DFT results

Crystal; Case; Theory; Remark; Ni-O distance in the transition state (breaking bond) [Å]; Magnitude of the transition state's imaginary frequency (rigid slab) [cm-1]; Net Bader charge on the adsorbate in the transition state [e]; Zero-point correction to the forward barrier [eV]
reaction Ni(dmap)2* → Ni(dmap)* + dmap* on Al/Ni-terminated NiAl(110) precovered with 21.9 Ni per nm²; 1.64 nm² cell, dmap: 1-dimethylamino-2-propoxide; rev-vdW-DF2; "the program warned about an electronic state; DFT didn't follow the whole path"; 1.93; 67; -0.19; -0.02
reaction Ni(dmap)2* → Ni(dmap)* + dmap* on Ni/Si-terminated NiSi(010) (axes b < a < c); dmap: 1-dimethylamino-2-propoxide; rev-vdW-DF2; -; 2.22; 59; -1.18; -0.01